Calculated properties

When alpha-diiron trioxide is calculated with derived from displacements and Berry phases for the dielectric response (r²SCAN+U), the lowest polar phonon frequency is 234 1/cm.
We ran derived from displacements and Berry phases for the dielectric response (r²SCAN+U) on Rb₂NaMnF₆ in I4/mmm and found that its lowest polar phonon frequency is 109 1/cm.
We ran derived from displacements and Berry phases for the dielectric response (r²SCAN+U) on Fe3CrV4O16 in C2 and found that its lowest polar phonon frequency is 194 1/cm.
We ran derived from displacements and Berry phases for the dielectric response (r²SCAN) on CdNpO₄ in Cmmm and found that its lowest polar phonon frequency is 140 1/cm.
We ran derived from displacements and Berry phases for the dielectric response (r²SCAN+U+rVV10) on Ge2MoO6 in C2/c and found that its lowest polar phonon frequency is 119 1/cm.